Computed values

* CaPbC2O6 (space group R-3): r2SCAN shifted to the HSE06 gap + SOC index of refraction at 589 nm for light polarized perpendicular to the c-axis 1.90, real part of the refractive index for E ∥ c at 589 nm 1.70
* VCrLiO4 (space group Imma): r2SCAN+U shifted to the HSE06 gap refractive index along the a axis at 589 nm 2.20, n (E ∥ b, λ = 589 nm) 2.13, real part of the refractive index for E ∥ c at 589 nm 2.32
* KAgBeF5 (space group C2/c): r2SCAN shifted to the HSE06 gap n (E ∥ b, λ = 589 nm) 1.48, index of refraction for 589 nm light polarized perpendicular to the bc-plane 1.56, real part of the refractive index for E ∥ c at 589 nm 2.07
* UCu2Ba2S5 (space group C2/m): r2SCAN shifted to the HSE06 gap principal refractive index at 589 nm (10° from a) 2.60, RI at 589 nm (16° from the c axis) 2.85, n (E ∥ b, λ = 589 nm) 3.00
* RhNaSeS (space group R3m): r2SCAN shifted to the HSE06 gap index of refraction at 589 nm for light polarized perpendicular to the c-axis 4.21, real part of the refractive index for E ∥ c at 589 nm 3.51
* C14H15BrN2O4 (space group P21): r2SCAN+rVV10 shifted to the HSE06 gap principal refractive index at 589 nm (37° from a) 1.63, n (E ∥ b, λ = 589 nm) 1.72, RI at 589 nm (29° from the c axis) 1.79
* WInSr2O6 (space group P21/c): r2SCAN+U shifted to the HSE06 gap refractive index at 589 nm approximately along c* 2.03, n (E ∥ b, λ = 589 nm) 2.05, principal refractive index at 589 nm (9° from a) 2.13
* C5H12ClGaO (space group P21/c): r2SCAN+rVV10 shifted to the HSE06 gap n (E ∥ b, λ = 589 nm) 1.57, RI (λ = 589 nm, ⊥ ab plane) 1.57, refractive index along the a axis at 589 nm 1.59
* chalcanthite (CuSO4·5H2O): r2SCAN+rVV10 shifted to the HSE06 gap RI at 589 nm (19° from the c axis) 1.51, principal refractive index at 589 nm (30° from a) 1.53, principal refractive index at 589 nm (12° from b) 1.53
* KAs2F7 (space group P21/c): r2SCAN+rVV10 shifted to the HSE06 gap RI at 589 nm (6° from the c axis) 1.56, refractive index (589 nm, nearly ⊥ bc plane) 1.57, n (E ∥ b, λ = 589 nm) 1.58
* CoNa2GeO4 (space group Pmn21): r2SCAN+U shifted to the HSE06 gap refractive index along the a axis at 589 nm 1.74, n (E ∥ b, λ = 589 nm) 1.71, real part of the refractive index for E ∥ c at 589 nm 1.72
* barium diselenide (space group C2/m): r2SCAN+rVV10 shifted to the HSE06 gap RI at 589 nm (31° from the c axis) 2.80, n (E ∥ b, λ = 589 nm) 2.32, principal refractive index at 589 nm (56° from a) 2.69
* C10H12O3 (space group P-1): r2SCAN+rVV10 shifted to the HSE06 gap RI at 589 nm (25° from the c axis) 1.53, principal refractive index at 589 nm (36° from a) 1.85, principal refractive index at 589 nm (34° from b) 1.87
* CoKIO6 (space group P312): r2SCAN shifted to the HSE06 gap index of refraction at 589 nm for light polarized perpendicular to the c-axis 2.11, real part of the refractive index for E ∥ c at 589 nm 1.85
* CsP2IO8 (space group C2/m): r2SCAN shifted to the HSE06 gap + SOC principal refractive index at 589 nm (32° from a) 1.89, n (E ∥ b, λ = 589 nm) 1.99, RI at 589 nm (25° from the c axis) 2.01
* HoAgKCl5 (space group C2/c): r2SCAN+rVV10 shifted to the HSE06 gap principal refractive index at 589 nm (37° from a) 1.73, RI at 589 nm (53° from the c axis) 1.76, n (E ∥ b, λ = 589 nm) 1.77
* NpSrRb2S4 (space group P2/m): r2SCAN+rVV10 shifted to the HSE06 gap RI at 589 nm (38° from the c axis) 2.04, principal refractive index at 589 nm (20° from a) 2.23, n (E ∥ b, λ = 589 nm) 2.23
* Mg2ZnAs2 (space group Ibam): r2SCAN shifted to the HSE06 gap refractive index along the a axis at 589 nm 3.99, n (E ∥ b, λ = 589 nm) 4.07, real part of the refractive index for E ∥ c at 589 nm 4.19
* AgF2 (space group Cmce): r2SCAN shifted to the HSE06 gap refractive index along the a axis at 589 nm 2.84, n (E ∥ b, λ = 589 nm) 1.73, real part of the refractive index for E ∥ c at 589 nm 2.68
* Pb4Te3I2 (space group C2/m): r2SCAN+rVV10 shifted to the HSE06 gap RI at 589 nm (46° from the c axis) 4.27, principal refractive index at 589 nm (18° from a) 5.38, n (E ∥ b, λ = 589 nm) 5.77
* UFr2Se4 (space group I4/mmm): r2SCAN+rVV10 shifted to the HSE06 gap index of refraction at 589 nm for light polarized perpendicular to the c-axis 1.89, real part of the refractive index for E ∥ c at 589 nm 2.51
* K2TlTaTe4 (space group I-4): r2SCAN+rVV10 shifted to the HSE06 gap index of refraction at 589 nm for light polarized perpendicular to the c-axis 3.67, real part of the refractive index for E ∥ c at 589 nm 2.88
* ReTl2Cl4F2 (space group C2/m): r2SCAN+rVV10 shifted to the HSE06 gap RI at 589 nm (45° from the c axis) 1.96, RI (λ = 589 nm, close to the ac-plane normal) 2.13, principal refractive index at 589 nm (35° from a) 2.17
* Mg3Te4O11 (space group P-1): r2SCAN shifted to the HSE06 gap principal refractive index at 589 nm (39° from a) 1.96, RI at 589 nm (48° from the c axis) 2.09, principal refractive index at 589 nm (28° from b) 2.10
* C16H20N2O (space group C2): r2SCAN+rVV10 shifted to the HSE06 gap index of refraction for 589 nm light polarized perpendicular to the bc-plane 1.71, n (E ∥ b, λ = 589 nm) 1.71, real part of the refractive index for E ∥ c at 589 nm 1.72
* PbGe3Br8 (space group R-3m): r2SCAN+rVV10 shifted to the HSE06 gap index of refraction at 589 nm for light polarized perpendicular to the c-axis 2.53, real part of the refractive index for E ∥ c at 589 nm 2.43
* YGaO3 (space group C2/c): r2SCAN shifted to the HSE06 gap principal refractive index at 589 nm (4° from a) 1.84, n (E ∥ b, λ = 589 nm) 1.85, refractive index at 589 nm approximately along c* 1.89
* Ca3Mn2Si4O14 (space group C2/c): r2SCAN+U shifted to the HSE06 gap refractive index (589 nm, nearly ⊥ bc plane) 1.74, n (E ∥ b, λ = 589 nm) 1.77, RI at 589 nm (6° from the c axis) 1.82
* NaCaCeCl6 (space group P-31c): r2SCAN+U shifted to the HSE06 gap index of refraction at 589 nm for light polarized perpendicular to the c-axis 1.62, real part of the refractive index for E ∥ c at 589 nm 1.59
* Ni5CoBr12 (space group C2/m): r2SCAN+U+rVV10 shifted to the HSE06 gap RI (λ = 589 nm, ⊥ ab plane) 2.09, n (E ∥ b, λ = 589 nm) 2.17, refractive index along the a axis at 589 nm 2.17
* Y2BiFeO7 (space group Imma): r2SCAN+U shifted to the HSE06 gap refractive index along the a axis at 589 nm 2.51, n (E ∥ b, λ = 589 nm) 2.29, real part of the refractive index for E ∥ c at 589 nm 2.36
* MoWSe3S (space group P3m1): r2SCAN shifted to the HSE06 gap + SOC index of refraction at 589 nm for light polarized perpendicular to the c-axis 4.82, real part of the refractive index for E ∥ c at 589 nm 3.32